First-principles data

According to r2SCAN+rVV10, rhombohedral Si2C3 [#160] (at 4 GPa) (remark: doubtful: the cell's symmetry or starting geometry may have kept it from a lower structure) has a lattice parameter a of 2.787 Å, a cell parameter along the c axis of 42.22 Å, a density of 3.236 g/cm^3 and a volume change of -2.282 %. According to r2SCAN meta-GGA, 9R-ZnS has a lattice parameter a of 3.808 Å, a cell parameter along the c axis of 28.07 Å, a density of 4.132 g/cm^3 and a mean distance to the closest neighbouring atom of 2.333 Å. When it is measured, a = 3.82, c = 28.08 Å (9R, hexagonal axes) and the density is 4.13 g/cm³ (matraite (3R), calculated from cell for pure ZnS, X-ray). According to r2SCAN meta-GGA, monoclinic cobalt palladium nickel silicide (CoPd2NiSi4) [#6] ((001) biaxial strain, ε = -2%) has a lattice parameter a of 7.824 Å, a b lattice parameter of 3.258 Å, a cell parameter along the c axis of 8.143 Å, a density of 7.113 g/cm^3, a mean distance to the closest neighbouring atom of 2.315 Å and a d_min(Ni–first shell) of 2.294 Å. According to DFT (PBEsol), orthorhombic Ni-Cu-Sn compound Ni3Cu3Sn2 [#47] has a lattice parameter a of 3.769 Å, a b lattice parameter of 3.787 Å, a cell parameter along the c axis of 7.297 Å, a density of 9.631 g/cm^3 and a mean distance to the closest neighbouring atom of 2.617 Å. At the r2SCAN meta-GGA level, orthorhombic Ba-Sr-Hg compound BaSr2Hg4 [#71] ((001) biaxial strain, ε = -1.5%) shows a lattice parameter a of 4.247 Å, a b lattice parameter of 4.956 Å, a cell parameter along the c axis of 21.63 Å, a density of 8.132 g/cm^3, a mean distance to the closest neighbouring atom of 3.178 Å and a d_min(Ba–first shell) of 3.582 Å. According to r2SCAN meta-GGA, Sc5GeSeS4 [C2/m] (+2.4% biaxial strain in the (010) plane) has a lattice parameter a of 12.19 Å, a b lattice parameter of 5.221 Å, a cell parameter along the c axis of 7.699 Å, a density of 3.607 g/cm^3, a mean distance to the closest neighbouring atom of 2.619 Å and a d_min(Se–first shell) of 2.676 Å. According to r2SCAN meta-GGA, rhombohedral manganese indium tantalum oxide (Mn2InTaO6) [#146] has a lattice parameter a of 5.363 Å, a cell parameter along the c axis of 14.22 Å, a density of 7.055 g/cm^3 and a mean distance to the closest neighbouring atom of 2.026 Å. At the r2SCAN meta-GGA level, Sr2Ni6Sn [C2/m] (-1% uniaxial strain along [100]) shows a lattice parameter a of 9.452 Å, a b lattice parameter of 5.545 Å, a cell parameter along the c axis of 5.916 Å, a density of 7.139 g/cm^3, a mean distance to the closest neighbouring atom of 2.519 Å and a d_min(Ni–first shell) of 2.356 Å. According to r2SCAN meta-GGA, V8Mo [I4/mmm] has a lattice parameter a of 9.019 Å, a cell parameter along the c axis of 2.997 Å, a density of 6.860 g/cm^3 and a mean distance to the closest neighbouring atom of 2.567 Å. At the r2SCAN meta-GGA level, monoclinic cobalt rhodium selenide (CoRh2Se4) [#12] shows a lattice parameter a of 12.61 Å, a b lattice parameter of 3.723 Å, a cell parameter along the c axis of 6.498 Å, a density of 7.363 g/cm^3, a mean distance to the closest neighbouring atom of 2.506 Å and a β angle of the conventional unit cell of 120.9 deg. At the r2SCAN meta-GGA level, monoclinic Cu-Ag-Al compound Cu4Ag2Al9 [#5] shows a lattice parameter a of 4.714 Å, a b lattice parameter of 13.37 Å, a cell parameter along the c axis of 6.994 Å, a density of 5.385 g/cm^3, a mean distance to the closest neighbouring atom of 2.588 Å and a β angle of the conventional unit cell of 94.12 deg. According to rVV10, trigonal HfTaSe3Te [#156] has a lattice parameter a of 3.718 Å, a cell parameter along the c axis of 12.79 Å, a density of 7.848 g/cm^3 and a mean distance to the closest neighbouring atom of 2.703 Å.